1. CaThSc2Si2(001) (P4/nmm): r²SCAN surface energy σ 0.54 J/m²
2. tetragonal platinous sulfide: r²SCAN magnetization M 0.00 μB/atom
3. BeGa5Te6 (Cm): r²SCAN magnetization M 0.00 μB/atom
4. CaLa2S3F2 (I4/mmm), (001) surface: r²SCAN surface energy σ 0.40 J/m²
5. Sr4N2ICl (R-3m), S_Cl defect: r2SCAN+rVV10 full width at half height of the defect luminescence band at room temperature 0.36 eV, defect electron-phonon coupling strength (Huang-Rhys S) 13.2
6. LaFeSi (P4/nmm): r²SCAN average volume per atom 20.7 Å³/atom
7. Ca2Pd3Ga(10-11) (R-3m): r²SCAN work function Φ 2.80 eV
8. CaNd8S9F8 (I4mm): r²SCAN calculated density 5.56 g/cm³, decomposition energy ΔE_d (compound minus competing phases) 33 meV per atom, DOS at the Fermi level 0.01 per eV per atom
9. antifluorite dirhodium phosphide: r²SCAN enthalpy of formation -0.84 eV per atom
10. Ca3SiO(110) (Pm-3m), another cut of the same face: GGA-PBE surface energy σ 1.31 J/m²
11. sodium fluoride (NaF) (P6_3/mmc), (11-20) surface plane: r²SCAN ionization potential (IP) 6.87 eV
12. GaAlPSe (R-3m): optB86b-vdW calculated energy gap 0.99 eV